With HSE06, we obtain for a near-interface V_Si at SiO₂/4H-SiC(11-20) (d = 0.7 Å into 4H-SiC (interface 2), bonds to 3 C + 1 O) (remark: one site in one model; the defect moves or rebonds away from this site; includes a wider rearrangement of the stack; its rebonding leaves an atom further out short of a bond; this method missed its lab check) a vertical level above valence band of 4H-SiC (charge -1 to -2) of 3.26 eV, a relaxation energy after the vertical transition (charge -1 to -2) of 0.60 eV and a mass-weighted displacement ΔQ between the charge states (-1/-2) of 1.3 amu^½ Å.